r²SCAN+rVV10 with HSE06 band edges gives HfO₂(010) [Pbca] with a tetragonal XeIF₇(001) overlayer a ΔEv (XeIF₇ relative to HfO₂) of -2.43 eV and a ΔEc (XeIF₇ relative to HfO₂) of -3.74 eV.
r²SCAN+rVV10 with HSE06 band edges predicts that Fm-3m TaC(100) on Pnma LaScO3(100) (remark: this method failed a lab check: a barrier's change between two metals on one substrate) has a Schottky barrier Φn of 1.74 eV and a Schottky barrier Φp of 4.10 eV.
r²SCAN+rVV10 with HSE06 band edges predicts that R3m InSe(0001) on Fdd2 Ag2O3(010), fit 2 has a ΔEv (InSe relative to Ag₂O₃) of 0.618 eV and a ΔEc (InSe relative to Ag₂O₃) of 0.0409 eV.
r²SCAN+rVV10 with HSE06 band edges predicts that orthorhombic HfGeTe₄(010) with a zinc-blende BeTe(110) overlayer, lattice match 2 has a ΔEv (BeTe relative to HfGeTe₄) of -0.749 eV and a ΔEc (BeTe relative to HfGeTe₄) of 0.983 eV.
r²SCAN+rVV10 gives rhombohedral RbPrSe₂(0001) grown on PuBr3-type DyCl₃(010) a work per unit area to separate the interface into two free surfaces of 0.196 J/m2, a closest atomic contact across the interface of 3.35 angstrom and an interface dipole potential of -1.92 eV.
r²SCAN+rVV10 with HSE06 band edges gives orthorhombic KCuO₂(110) covered by WC-type MoP(0001) (remark: this method failed a lab check: a barrier's change between two metals on one substrate) a Schottky barrier Φn of 0.483 eV and a Schottky barrier Φp of 2.46 eV.
r²SCAN+rVV10 gives tetragonal Ta₅Si₃(110) grown on orthorhombic Si₂CN₄(100) a closest atomic contact across the interface of 2.20 angstrom and an interface dipole potential of -0.940 eV.
r²SCAN+rVV10 predicts that fcc Pb(110) grown on rock-salt NiO(100) has a closest atomic contact across the interface of 2.69 angstrom and an interface dipole potential of -0.145 eV.
r²SCAN+rVV10 with HSE06 band edges predicts that trigonal SiO₂(10-10) with a β-KBiS₂(10-14) overlayer has a ΔEv (KBiS₂ relative to SiO₂) of 2.25 eV and a ΔEc (KBiS₂ relative to SiO₂) of -3.92 eV.
r²SCAN+rVV10 with HSE06 band edges predicts that Pn-3m Ag2O(110) on P42/mnm SnO2(100) has a ΔEv (Ag₂O relative to SnO₂) of 2.06 eV and a ΔEc (Ag₂O relative to SnO₂) of 0.235 eV.
r²SCAN+rVV10 with HSE06 band edges gives P2/c GdTaO4(010) on P63mc CdSe(11-20) (remark: 4f levels left out) a ΔEv (GdTaO₄ relative to CdSe) of -2.55 eV and a ΔEc (GdTaO₄ relative to CdSe) of 1.60 eV.
r²SCAN+rVV10 gives hexagonal La(0001) grown on rutile IrO₂(110) a work per unit area to separate the interface into two free surfaces of 5.18 J/m2, a closest atomic contact across the interface of 2.32 angstrom and a contact potential difference Φ(La) − Φ(IrO₂) of -2.61 eV.
r²SCAN+rVV10 predicts that I41/amd WB(001) on R-3m NiBr2(0001) (remark: this method failed a lab check: work of separation) has a work per unit area to separate the interface into two free surfaces of 0.544 J/m2.
r²SCAN+rVV10 predicts that δ-NbN(100) grown on rhombohedral CaGa₂As₂(11-20) (remark: this method failed a lab check: work of separation) has a work per unit area to separate the interface into two free surfaces of 1.27 J/m2.
r²SCAN+rVV10 gives monoclinic SrGeO₃(10-1) grown on orthorhombic YCuS₂(100) a work per unit area to separate the interface into two free surfaces of 0.957 J/m2, a closest atomic contact across the interface of 2.15 angstrom and an interface dipole potential of -1.03 eV.
r²SCAN+rVV10 gives cubic ZnS(110) grown on trigonal Mg₃Nb₆O₁₁(11-20) a work per unit area to separate the interface into two free surfaces of 1.00 J/m2, a closest atomic contact across the interface of 1.97 angstrom and an interface dipole potential of 1.60 eV.